Compound	Symmetry	Method	Lattice parameter along the a axis [Å]	c lattice constant [Å]	Mass per unit volume [g/cm^3]	Average nearest-neighbor distance ⟨d$_{NN}$⟩ [Å]	Minimum distance from N to its nearest neighbors [Å]	Longest N–neighbour distance in the first coordination sphere [Å]
Hf$_{4}$ZrCN$_{4}$	R3m, No. 160	PBE	3.234	39.56	12.14	2.273	2.251	2.319